We ran RPBE ΔSCF on r2SCAN+rVV10 geometries on a surface Co atom (bonded to H and 9 Co; level with the adsorbate-free surface's top heavy atom; one of 4 alike) beside the adsorbed product of the step H2 → H* + H* (H2 dissociates at a bond to H) on bare (0001)-oriented cobalt surface (adsorbate coverage of 1.19 per nm²) (remark: its calibration, in a metal, may not carry over; the product may have lower forms; about the mean of a spin-split line) and found that its Co 2p3/2 binding energy (referenced to the Fermi level, calibrated to one measured line) is 778.15 eV.